{"compound": "Li9P2N", "space_group": "R-3m", "method": "PBEsol", "remark": "doubtful: the cell and its end members may not have kept one structure", "excess enthalpy over a mechanical mixture of P6/mmm Li3N and P6/mmm Li3P [meV atom⁻¹]": 39.03}